{"compound": "BS2F3", "space_group": "#15", "method": "r2SCAN+rVV10 shifted to the HSE06 gap", "long-wavelength refractive index": 1.80, "electronic part of the relative permittivity (εel)": 3.25, "index of refraction at 589 nm": 1.89, "long-wavelength Δn": 0.541, "birefringence value (Δn) at λ = 589 nm": 0.701, "optical absorption edge at 1 μm⁻¹ (direct transitions only) [eV]": 3.37}